DFT results

## MgWMn2B4 (magnesium tungsten manganese boride) (space group Pmmm)
HSE06 hybrid DFT results
elastic Debye temperature: 672.5 K

## ludlockite PbFe4As10O22, under biaxial strain of +1% in the (001) plane, other dimensions fixed
rVV10 results
remark: not the ground state; without LO-TO splitting
highest zone-center phonon: 724 cm-1

## CsK2Au3C6 (cesium potassium gold carbide) (space group C2/m)
HSE06 hybrid DFT results
lattice constant a: 12.10 Å
lattice constant b: 6.458 Å
lattice constant c: 8.280 Å
density: 4.534 g/cm³
mean distance to the nearest neighbour: 1.901 Å
β of the conventional cell: 98.20 °

## B2 ErZn, lattice fixed to that of YZn
DFT (PBEsol) results
mean distance to the nearest neighbour: 3.050 Å
mean distance from the Er site to its 8 nearest neighbours: 3.050 Å